Calculated properties

- single rhenium adatom on a bare MgO(100) surface: r2SCAN+rVV10 distance to the nearest O atom (at its lowest site) 1.89 Å, height above the clean surface's outermost atom (at its lowest site) 1.95 Å, Bader charge (at its lowest site) -0.27 e, magnitude of its Hirshfeld spin moment (at its lowest site) 2.78 μB
- single nickel adatom on a bare RuO2(110) surface: rev-vdW-DF2 distance to the nearest O atom (at its lowest site) 1.82 Å, height above the clean surface's outermost atom (at its lowest site) 1.11 Å, Bader charge (at its lowest site) 0.75 e, magnitude of its Hirshfeld spin moment (at its lowest site) 0.98 μB